compound  case  method  remark  result
gaseous SiHFBr  name: bromofluorosilyl radical  binary-encounter-Bethe (BEB) theory on Hartree-Fock orbitals with an ωB97M-V threshold  not checked against measurements  total ionization cross section at an incident electron energy of 10 eV 0.118 Å²; total ionization cross section at an incident electron energy of 12 eV 0.356 Å²; total ionization cross section at an incident electron energy of 15 eV 1.38 Å²; total ionization cross section at an incident electron energy of 20 eV 3.13 Å²; total ionization cross section at an incident electron energy of 30 eV 5.63 Å²; total ionization cross section at an incident electron energy of 50 eV 7.53 Å²
surface reaction HCHO* → CH2* + O* on the Al-terminated γ-TiAl(110) surface  -  harmonic transition-state theory on r2SCAN+rVV10//rev-vdW-DF2  the same calculation in rev-vdW-DF2 missed its lab check on barriers; a structure isn't fully relaxed; the energy of spin polarization is rev-vdW-DF2's; the slab's lower magnetic state isn't used  log10 k_fwd (s⁻¹) at 200 °C 6.5; log10 k_fwd (s⁻¹) at 300 °C 7.8; log10 k_fwd (s⁻¹) at 400 °C 8.7; log10 k_b (s⁻¹ per site, unit coverages) at 300 °C -9.9; log10 of the reaction probability per gas-surface collision at 300 °C 0.0
transition state of the gas-phase ligand exchange Ti(N(CH3)2)4 + Al(CH3)3 → Ti(N(CH3)2)3(CH3) + Al(N(CH3)2)(CH3)2  via the spin-singlet route  ωB97X-D3(BJ)  -  Al-N distance (forming bond) 1.82 Å; MBO of the forming Al–N bond 0.95
gaseous WHF4  name: tetrafluorohydridotungsten  ωB97M-V//ωB97X-D3(BJ)  -  W 5d AO contribution to the excess-electron MO (optimized anion) 78 %; F 2p AO contribution to the excess-electron MO (optimized anion) 18 %; excess-electron orbital RMS radius (optimised anion) 1.3 Å